DFT results

Ba2ZnRhO6 [Fm-3m]; r2SCAN; rms displacement along one axis at 298 K (Ba): 0.075 Å; rms displacement along one axis at 298 K (Zn): 0.077 Å; rms displacement along one axis at 298 K (Rh): 0.056 Å; rms displacement along one axis at 298 K (O): 0.089 Å